rVV10 predicts that tetragonal PdNiCo4Sc6 in I4/mmm (remark: doubtful: it includes the strain energy of another functional's geometry) has an energy of mixing from Sc3Co2Pd and Sc3Co2Ni in the P4/mmm structure of 6.726 meV/atom.